First-principles data

| Crystal | Space group | Case | experimental value | Method | Remark | Result |
|---|---|---|---|---|---|---|
| Ir2Co3PtAl2 | Pmmm | -1% biaxial strain in the (001) plane | - | HISS | - | electronic DOS in a window of about ±0.2 eV centered on the Fermi energy 0.222 states/eV per atom; spin polarization near the Fermi level -19.11 %; maximum local spin moment 2.188 Bohr magnetons |
| IrTa$_{2}$ | I4/mmm, #139 | - | - | LDA | - | electronic DOS in a window of about ±0.2 eV centered on the Fermi energy 0.965 states/eV per atom; average v$_{F}$ 3.659 10⁵ m/s |
| MoNi$_{7}$ | P$\bar{6}$m2, #187 | biaxially strained by -0.5% in the (0001) plane | - | HSE12s | - | electronic DOS in a window of about ±0.2 eV centered on the Fermi energy 0.588 states/eV per atom; total energy per atom referenced to zero strain 0.691 meV/atom; mean in-plane normal stress in the tension-positive convention -2.144 GPa |
| Ag$_{2}$Al$_{4}$Ti | R$\bar{3}$m, #166 | - | - | TM | - | electronic DOS in a window of about ±0.2 eV centered on the Fermi energy 0.395 states/eV per atom |
| Sn2ZrS4Te2 | P-3m1 | - | - | vdW-DF3-opt2 | - | electronic DOS in a window of about ±0.2 eV centered on the Fermi energy 0.391 states/eV per atom |
| ζ′-Au$_{5}$Sn | - | applied [0001]–[1$\bar{1}$00] shear of +4.5% | - | LDA | - | electronic DOS in a window of about ±0.2 eV centered on the Fermi energy 0.290 states/eV per atom |
| AuRh$_{2}$Y$_{3}$ | P4/mmm, #123 | - | - | HSEsol | doubtful | electronic DOS in a window of about ±0.2 eV centered on the Fermi energy 0.479 states/eV per atom |
| SnSb3 | R-3m | +2% uniaxial strain along [11-20], other dimensions held | - | GGA-PBEsol | - | electronic DOS in a window of about ±0.2 eV centered on the Fermi energy 0.386 states/eV per atom; total energy per atom referenced to zero strain 2.993 meV/atom; uniaxial normal stress (compression negative) 1.629 GPa |
| La$_{3}$LuBiSb$_{3}$ | Amm2 | - | - | HSEsol | - | electronic DOS in a window of about ±0.2 eV centered on the Fermi energy 0.080 states/eV per atom |
| FePd2Ni5 | I4/mmm | at 1.5 GPa | - | BEEF-vdW | - | electronic DOS in a window of about ±0.2 eV centered on the Fermi energy 0.941 states/eV per atom; spin polarization near the Fermi level -62.07 %; maximum local spin moment 2.917 Bohr magnetons |
| InNi$_{5}$Sn$_{2}$ | R3m, #160 | under 2 GPa | - | rev-vdW-DF2 | - | electronic DOS in a window of about ±0.2 eV centered on the Fermi energy 0.622 states/eV per atom |
| HfN | P63/mmc | -2.25% uniaxial strain along [0001], other dimensions held | - | HSE06 | - | electronic DOS in a window of about ±0.2 eV centered on the Fermi energy 0.186 states/eV per atom; total energy per atom referenced to zero strain 11.49 meV/atom; uniaxial normal stress (compression negative) -14.48 GPa |
| Si$_{4}$TaTiW$_{2}$ | Pmm2, #25 | - | - | HSE06 | doubtful | electronic DOS in a window of about ±0.2 eV centered on the Fermi energy 0.265 states/eV per atom |
| Co$_{2}$InY$_{2}$ | Immm, #71 | - | - | GGA-PBEsol | - | electronic DOS in a window of about ±0.2 eV centered on the Fermi energy 0.785 states/eV per atom; spin polarization near the Fermi level 6.04 %; maximum local spin moment 0.267 Bohr magnetons |
| Bi$_{2}$Cu$_{2}$In$_{3}$ | C2/m, #12 | in the unit cell of Cu$_{2}$In$_{3}$Sn$_{2}$ | - | r²SCAN | - | electronic DOS in a window of about ±0.2 eV centered on the Fermi energy 0.335 states/eV per atom |
| L12 FePt$_{3}$ | - | biaxially strained by +0.8% in the (001) plane | unstrained FePt3 (Cu3Au type, Pm-3m): ordered moment 3.3 μB (for Fe, 0 K, saturation moment) | r²SCAN | not the ground state | electronic DOS in a window of about ±0.2 eV centered on the Fermi energy 0.577 states/eV per atom; average v$_{F}$ 4.894 10⁵ m/s; spin polarization near the Fermi level -12.65 %; maximum local spin moment 3.659 Bohr magnetons |
| Ni$_{3}$Sn | P6$_{3}$/mmc, #194 | - | - | r²SCAN | - | electronic DOS in a window of about ±0.2 eV centered on the Fermi energy 0.585 states/eV per atom |
| Ag$_{3}$Sn$_{5}$ | Pmmm, #47 | - | - | r²SCAN | doubtful | electronic DOS in a window of about ±0.2 eV centered on the Fermi energy 0.314 states/eV per atom |
| CaGa$_{3}$Li | I$\bar{4}$m2, #119 | - | - | LDA (VWN) | - | electronic DOS in a window of about ±0.2 eV centered on the Fermi energy 0.356 states/eV per atom |
| Nb$_{2}$NiPt | P2$_{1}$/m, #11 | in the unit cell of Hf$_{2}$PtNi | - | GGA-PBEsol | - | electronic DOS in a window of about ±0.2 eV centered on the Fermi energy 1.108 states/eV per atom |
| D019 Ir$_{3}$Mo | - | biaxially strained by -0.5% in the (0001) plane | - | GGA-PBEsol | doubtful: the average over energy may be far from the value at the Fermi level itself, and can even change the other way | electronic DOS in a window of about ±0.2 eV centered on the Fermi energy 0.576 states/eV per atom |
| Ba$_{3}$Ga$_{2}$Ge$_{2}$ | Immm, #71 | in the unit cell of Ba$_{3}$Al$_{2}$Ge$_{2}$ | - | LDA | - | electronic DOS in a window of about ±0.2 eV centered on the Fermi energy 0.408 states/eV per atom |
| Al$_{2}$CoCu$_{2}$ | I4/mmm, #139 | - | - | v2-sregTM | - | electronic DOS in a window of about ±0.2 eV centered on the Fermi energy 0.545 states/eV per atom; spin polarization near the Fermi level -32.73 %; maximum local spin moment 1.670 Bohr magnetons |
| Ga$_{2}$IrRu | Fm$\bar{3}$m, #225 | - | - | r2SCAN+rVV10 | - | electronic DOS in a window of about ±0.2 eV centered on the Fermi energy 0.268 states/eV per atom |